First-principles data

formula & symmetry & functional & result \\
\hline
La4In3Sn & Pmm2, #25 & DFT-r2SCAN & mean Bader basin volume (La) 27.9 Å³; mean Bader basin volume (In) 37.6 Å³; mean Bader basin volume (Sn) 39.6 Å³ \\
ScMgGa3 & Cmcm, #63 & DFT-r2SCAN & mean Bader basin volume (Sc) 12.3 Å³; mean Bader basin volume (Mg) 6.8 Å³; mean Bader basin volume (Ga) 23.7 Å³ \\
Ba2CaPt4Ga3 & P-4m2 & DFT-r2SCAN & mean Bader basin volume (Ba) 24.9 Å³; mean Bader basin volume (Ca) 13.2 Å³; mean Bader basin volume (Pt) 27.5 Å³; mean Bader basin volume (Ga) 16.8 Å³ \\
Zn3Al4Cr2O12 & C2/m & r2SCAN+U & mean Bader basin volume (Zn) 10.3 Å³; mean Bader basin volume (Al) 3.2 Å³; mean Bader basin volume (Cr) 7.6 Å³; mean Bader basin volume (O) 12.1 Å³ \\
MgTa4Ru5 & P4/mmm, #123 & DFT-r2SCAN & mean Bader basin volume (Mg) 5.3 Å³; mean Bader basin volume (Ta) 13.3 Å³; mean Bader basin volume (Ru) 19.6 Å³ \\
Sc6In5Al & Cmmm, #65 & DFT-r2SCAN & mean Bader basin volume (Sc) 13.7 Å³; mean Bader basin volume (In) 30.6 Å³; mean Bader basin volume (Al) 26.4 Å³ \\
C4H3O2N2I & P21, #4 & r2SCAN+rVV10 & mean Bader basin volume (C) 7.2 Å³; mean Bader basin volume (H) 3.7 Å³; mean Bader basin volume (O) 16.8 Å³; mean Bader basin volume (N) 13.0 Å³; mean Bader basin volume (I) 48.1 Å³ \\
Fe4P6ON12 & I-43m, #217 & DFT-r2SCAN & mean Bader basin volume (Fe) 12.5 Å³; mean Bader basin volume (P) 3.3 Å³; mean Bader basin volume (O) 16.3 Å³; mean Bader basin volume (N) 14.6 Å³ \\
Sc2Pt2Zn & Immm, #71 & DFT-r2SCAN & mean Bader basin volume (Sc) 11.1 Å³; mean Bader basin volume (Pt) 26.2 Å³; mean Bader basin volume (Zn) 15.4 Å³ \\
primitive tetragonal DyRh4B4 & - & DFT-r2SCAN & mean Bader basin volume (Dy) 14.2 Å³; mean Bader basin volume (Rh) 14.7 Å³; mean Bader basin volume (B) 7.8 Å³ \\
SrBe2MnF8 & C2/m & r2SCAN+U & mean Bader basin volume (Sr) 17.5 Å³; mean Bader basin volume (Be) 1.3 Å³; mean Bader basin volume (Mn) 10.2 Å³; mean Bader basin volume (F) 15.4 Å³ \\
Ca2Mg & P4/mmm & DFT-r2SCAN & mean Bader basin volume (Ca) 26.9 Å³; mean Bader basin volume (Mg) 52.2 Å³ \\
Pd3Cu5Au3 & Cm, #8 & DFT-r2SCAN & mean Bader basin volume (Pd) 15.4 Å³; mean Bader basin volume (Cu) 11.3 Å³; mean Bader basin volume (Au) 17.7 Å³ \\
Hf2Pt9Sn & P4/mmm & DFT-r2SCAN & mean Bader basin volume (Hf) 11.3 Å³; mean Bader basin volume (Pt) 17.5 Å³; mean Bader basin volume (Sn) 14.0 Å³ \\
Cu4AgAl3 & Pmma & DFT-r2SCAN & mean Bader basin volume (Cu) 15.5 Å³; mean Bader basin volume (Ag) 17.4 Å³; mean Bader basin volume (Al) 9.0 Å³ \\
YGe & I41/amd & DFT-r2SCAN & mean Bader basin volume (Y) 16.9 Å³; mean Bader basin volume (Ge) 28.8 Å³ \\
MgAu5Zn2 & Fmm2, #42 & DFT-r2SCAN & mean Bader basin volume (Mg) 5.5 Å³; mean Bader basin volume (Au) 20.5 Å³; mean Bader basin volume (Zn) 12.4 Å³ \\
Co5Pt7 & Cm, #8 & DFT-r2SCAN & mean Bader basin volume (Co) 10.2 Å³; mean Bader basin volume (Pt) 16.3 Å³ \\
Pt3Ag7 & Amm2, #38 & DFT-r2SCAN & mean Bader basin volume (Pt) 18.4 Å³; mean Bader basin volume (Ag) 15.7 Å³ \\
La4Pb3 & I-43d, #220 & DFT-r2SCAN & mean Bader basin volume (La) 26.9 Å³; mean Bader basin volume (Pb) 45.8 Å³ \\
La2Pt3AlSi4 & P-4m2, #115 & DFT-r2SCAN & mean Bader basin volume (La) 20.3 Å³; mean Bader basin volume (Pt) 24.3 Å³; mean Bader basin volume (Al) 8.5 Å³; mean Bader basin volume (Si) 15.5 Å³ \\
BaLa3S4 & P63/mmc, #194 & r2SCAN+rVV10 & mean Bader basin volume (Ba) 27.7 Å³; mean Bader basin volume (La) 22.7 Å³; mean Bader basin volume (S) 29.5 Å³ \\
K2PbHgBr6 & R3, #146 & r2SCAN+rVV10 & mean Bader basin volume (K) 22.8 Å³; mean Bader basin volume (Pb) 24.9 Å³; mean Bader basin volume (Hg) 21.2 Å³; mean Bader basin volume (Br) 41.3 Å³ \\
Fe2GaSi & Pm-3m & DFT-r2SCAN & mean Bader basin volume (Fe) 11.2 Å³; mean Bader basin volume (Ga) 10.8 Å³; mean Bader basin volume (Si) 10.3 Å³ \\
Sr3In2Ge4 & C2/m, #12 & DFT-r2SCAN & mean Bader basin volume (Sr) 20.6 Å³; mean Bader basin volume (In) 25.5 Å³; mean Bader basin volume (Ge) 32.0 Å³ \\
Fe2NiPt & Pmmm & DFT-r2SCAN & mean Bader basin volume (Fe) 10.5 Å³; mean Bader basin volume (Ni) 11.8 Å³; mean Bader basin volume (Pt) 17.8 Å³ \\
Ca3Pd2P3 & Cmcm, #63 & DFT-r2SCAN & mean Bader basin volume (Ca) 13.5 Å³; mean Bader basin volume (Pd) 22.8 Å³; mean Bader basin volume (P) 25.0 Å³ \\
PdAg2 & I4/mmm, #139 & DFT-r2SCAN & mean Bader basin volume (Pd) 16.6 Å³; mean Bader basin volume (Ag) 16.3 Å³ \\
V6SnSi & Pm-3, #200 & DFT-r2SCAN & mean Bader basin volume (V) 12.0 Å³; mean Bader basin volume (Sn) 21.3 Å³; mean Bader basin volume (Si) 18.0 Å³ \\
BaMg9Ag2 & I41/amd, #141 & DFT-r2SCAN & mean Bader basin volume (Ba) 31.9 Å³; mean Bader basin volume (Mg) 15.5 Å³; mean Bader basin volume (Ag) 58.4 Å³ \\
β-Ba3Ge4 & - & DFT-r2SCAN & mean Bader basin volume (Ba) 30.7 Å³; mean Bader basin volume (Ge) 33.6 Å³ \\
T′-La2PdO4 & - & DFT-r2SCAN & mean Bader basin volume (La) 18.0 Å³; mean Bader basin volume (Pd) 17.2 Å³; mean Bader basin volume (O) 12.7 Å³ \\